formula & case & functional & remark & result \\
\hline
polar Pca2₁ ZrO₂ with cation-site fractions of 6.25% Zn and 6.25% Mo & stress-free, one quasi-random Zr28Zn2Mo2O64 cell, uniform polarization reversal through the tetragonal structure & r²SCAN+rVV10 & not checked against measurements; probably an upper bound; the tetragonal structure is distorted & switching barrier 16.9 meV per formula unit \\
ZrO₂:Mg (Pca2₁, 6.25% cation-site substitution, 3.12% of O sites vacant for charge balance) & (001) film at +2% biaxial strain, one quasi-random Zr30Mg2O62 cell, uniform polarization reversal through the tetragonal structure & HSE06 on r²SCAN+rVV10 geometries & not checked against measurements; the tetragonal structure is distorted & switching barrier 15.9 meV per formula unit \\
polar Pca2₁ ZrO₂ with cation-site fractions of 3.12% Sc and 3.12% V & stress-free, one quasi-random Zr30ScVO64 cell, uniform polarization reversal with oxygen crossing the cation planes, through Pbcm & HSE06 on r²SCAN+rVV10 geometries & not checked against measurements & switching barrier 162.2 meV per formula unit \\
polar orthorhombic (Pca21) Hf0.5Zr0.5O2 with Sc on 12.5% of the cation sites and compensating vacancies on 3.12% of the O sites & (111) film at -2% biaxial strain, one quasi-random Hf14Zr14Sc4O62 cell, lowest unconstrained path found for polarization reversal in 32 formula units & r²SCAN+rVV10 & not checked against measurements; the polar phase is strongly distorted & switching barrier 14.8 meV per formula unit \\
polar orthorhombic (Pca21) ZrO2 with Zn on 3.12% of the cation sites and compensating vacancies on 1.56% of the O sites & (111) film at -2% biaxial strain, one quasi-random Zr31ZnO63 cell, lowest unconstrained path found for polarization reversal in 32 formula units & LDA & not checked against measurements & switching barrier 15.1 meV per formula unit \\
wurtzite ZnO co-doped with Li (4.17% of cation sites) and B (4.17% of cation sites) & stress-free, one quasi-random Zn44Li2B2O48 cell, uniform polarization reversal through the layered hexagonal structure & HSE06 on r²SCAN+rVV10 geometries & not checked against measurements & switching barrier 136.1 meV per formula unit \\
polar Pca2₁ HfO₂ with cation-site fractions of 6.25% La and 6.25% Nb & (001) film at -2% biaxial strain, one quasi-random Hf28La2Nb2O64 cell, uniform polarization reversal with oxygen crossing the cation planes, through Pbcm & HSE06 on r²SCAN+rVV10 geometries & not checked against measurements & switching barrier 150.4 meV per formula unit \\
HfO₂:Al (Pca2₁, 12.5% cation-site substitution, 3.12% of O sites vacant for charge balance) & (001) film at 0% biaxial strain, one quasi-random Hf28Al4O62 cell, uniform polarization reversal with the polar and spacer layers swapping roles & r²SCAN+rVV10 & not checked against measurements; a more distorted form of the stress-free polar phase is lower & switching barrier 16.4 meV per formula unit; energy of the reversed state relative to the start, with the dopants left in place -20.9 meV per formula unit; spontaneous polarization (half the charge switched along c) 30.5 μC/cm² \\
polar orthorhombic (Pca21) Hf0.5Zr0.5O2 with Sr on 3.12% of the cation sites and compensating vacancies on 1.56% of the O sites & (111) film at -2% biaxial strain, one quasi-random Zr16Hf15SrO63 cell, lowest unconstrained path found for polarization reversal in 32 formula units & LDA & not checked against measurements & switching barrier 29.5 meV per formula unit \\
HfO₂:Be (Pca2₁, 3.12% cation-site substitution, 1.56% of O sites vacant for charge balance) & (001) film at +2% biaxial strain, one quasi-random Hf31BeO63 cell, lowest unconstrained path found for polarization reversal in 32 formula units & r²SCAN+rVV10 & not checked against measurements; the path passes a structure below both polar states & switching barrier 21.8 meV per formula unit \\
polar Pca2₁ ZrO₂ with cation-site fractions of 6.25% Sc and 6.25% V & stress-free, one quasi-random Zr28Sc2V2O64 cell, lowest unconstrained path found for polarization reversal in 32 formula units & r²SCAN+rVV10 & not checked against measurements & switching barrier 6.6 meV per formula unit \\
polar orthorhombic (Pca21) ZrO2 with La on 6.25% of the cation sites and compensating vacancies on 1.56% of the O sites & (001) film at -3% biaxial strain, one quasi-random Zr30La2O63 cell, uniform polarization reversal with oxygen crossing the cation planes, through Pbcm & PBEsol & not checked against measurements & switching barrier 96.4 meV per formula unit; energy of the reversed state relative to the start, with the dopants left in place 5.6 meV per formula unit; spontaneous polarization (half the charge switched along c) 62.9 μC/cm² \\